First-principles data

* HgAs2O6 (space group P-31m): r²SCAN+rVV10 crystal density 7.25 g cm⁻³, energy above the lowest-energy combination of other phases -71 meV/atom, cohesive energy (E_coh) 3.87 eV/atom
* stannite-type CdCu₂GeTe₄: DFT (PBEsol) crystal density 6.11 g cm⁻³, energy above the lowest-energy combination of other phases 17 meV/atom, electronic DOS g(EF) 0.04 per eV per atom; vs experimental value: density = 6.12 g/cm³ (stannite, 300 K, X-ray)
* Ba2GeSe4 (space group Pnma): r²SCAN+rVV10 crystal density 5.17 g cm⁻³, energy above the lowest-energy combination of other phases 30 meV/atom, cohesive energy (E_coh) 4.33 eV/atom
* WSeS (space group P3̄m1): optB86b-vdW crystal density 8.45 g cm⁻³, energy above the lowest-energy combination of other phases 10 meV/atom
* IrTc (space group P6̄m2): r2SCAN meta-GGA crystal density 17.09 g cm⁻³, energy above the lowest-energy combination of other phases 92 meV/atom, cohesive energy (E_coh) 6.92 eV/atom, electronic DOS g(EF) 0.71 per eV per atom
* AlCrCo₂ (space group Fm3̄m): r2SCAN meta-GGA crystal density 7.19 g cm⁻³, energy above the lowest-energy combination of other phases 74 meV/atom, cohesive energy (E_coh) 4.33 eV/atom, electronic DOS g(EF) 0.53 per eV per atom
* Nb₄Ta₄C₃ (space group P3m1), NSP calculation: r2SCAN meta-GGA crystal density 11.42 g cm⁻³, cohesive energy (E_coh) 7.72 eV/atom, electronic DOS g(EF) 0.594 per eV per atom
* Hf₃Te (space group I4̄): r2SCAN meta-GGA crystal density 12.55 g cm⁻³, energy above the lowest-energy combination of other phases 38 meV/atom, cohesive energy (E_coh) 5.79 eV/atom, electronic DOS g(EF) 0.58 per eV per atom
* MgPd8H6 (space group P-1): r2SCAN meta-GGA crystal density 9.43 g cm⁻³, energy above the lowest-energy combination of other phases 33 meV/atom, cohesive energy (E_coh) 3.43 eV/atom, electronic DOS g(EF) 0.26 per eV per atom
* ZrTi2Co3 (space group P-3m1): r2SCAN meta-GGA crystal density 6.97 g cm⁻³, energy above the lowest-energy combination of other phases 35 meV/atom, cohesive energy (E_coh) 5.22 eV/atom, electronic DOS g(EF) 0.56 per eV per atom
* KHCO3 (space group P21/c): r²SCAN+rVV10 crystal density 2.28 g cm⁻³, energy above the lowest-energy combination of other phases -42 meV/atom, cohesive energy (E_coh) 4.92 eV/atom; vs experimental value: density = 2170 kg/m³ (298 K)
* Er3PdGe3 (space group C2/m), no spin: r2SCAN meta-GGA crystal density 9.24 g cm⁻³, electronic DOS g(EF) 0.539 per eV per atom